Calculated properties

## Na2ZnS2 (Ibam)
r²SCAN with spin–orbit coupling results
VB spin splitting: 0.00 meV
spin-splitting parameter α of the valence band: 0.00 eV Å
conduction-electron spin splitting: 0.00 meV
conduction-band spin-splitting constant α: 0.00 eV Å

## CsLiThS3 (Cmcm)
r²SCAN+rVV10 results
splitting of the top two valence bands: 0.00 eV